Simulation summary

At the GW (G0W0 from r²SCAN) level, MgF<sub>2</sub>·4H<sub>2</sub>O (I4/m) shows a computed electronic band gap of 9.9 eV.
At the r2SCAN level, AlBaGeH (P3m1) shows a computed electronic band gap of 1.0 eV.
At the r²SCAN+rVV10 level, TlFr<sub>4</sub>IBr<sub>4</sub> (P4mm) shows a computed electronic band gap of 3.4 eV.
At the r2SCAN level, Pt<sub>2</sub>IrNi<sub>4</sub>Ta<sub>3</sub> (Pmmn) shows a computed electronic band gap of 0.0 eV.
According to HSE06, ScCuBaTe<sub>3</sub> (Cmcm) has a computed electronic band gap of 0.8 eV.
According to HSE06, K2HfBr6 (I4/m) has a computed electronic band gap of 4.4 eV.
According to r²SCAN+rVV10, Nb<sub>2</sub>Hf<sub>4</sub>O<sub>13</sub> (P1) has a computed electronic band gap of 2.8 eV.
According to r²SCANh, LiScO2 (R-3m) has a computed electronic band gap of 5.4 eV.
According to r2SCAN, uranyl chloride (Pnma) has a computed electronic band gap of 2.1 eV.
At the r²SCAN+rVV10 level, GaRh<sub>2</sub>Ba (P6<sub>3</sub>/mmc) shows a computed electronic band gap of 0.0 eV.
At the r2SCAN level, BaGaSiH (P-3m1) shows a computed electronic band gap of 0.1 eV.
According to r2SCAN, wurtzite magnesia (P6<sub>3</sub>mc) has a computed electronic band gap of 4.2 eV. Experimentally, MgO (rock salt, Fm-3m) has a band gap of 7.7 eV.